According to HISS, Mg2La3In(1 1 0) surface in P4/mmm (5.5 Å thin film) has a workfunction of 3.35 eV.

According to r²SCAN, Hf2ZrCu5 in I4/mmm has a DOS within ~0.4 eV of E_F of 0.557 states/eV per atom and an excess enthalpy over a mechanical mixture of P4/mmm Zr3Cu5 and P4/mmm Hf3Cu5 of -1.656 meV atom⁻¹.

According to HSE06, the (100) surface of Cu2CdGeS4 in I-42m (8.2 Å film) has a CBM depth below vacuum of 5.03 eV.

At the HSE06 level, SrMgAgSn2 in I-4m2 shows a DOS within ~0.2 eV of E_F of 0.194 states/eV per atom.

At the vdW-DF level, a neutral P interstitial in ordered In0.875Ga0.125P0.5As0.5 in R3m (periodic cell with 48 atoms) shows a calculated HOMO-LUMO energy gap ΔE_HL of 0.000 eV.

At the r²SCAN level, the (110) surface of TaNbMoMn in F-43m (11.0 Å film) shows a workfunction of 4.64 eV.

At the HSE06 level, In on the Y site in hexagonal yttrium disilicide (1/8 substitution) shows a DOS within ~0.4 eV of E_F of 0.453 states/eV per atom.

According to PBEsol, La5Ag4Al in P4/mmm has a bulk modulus K of 57 GPa.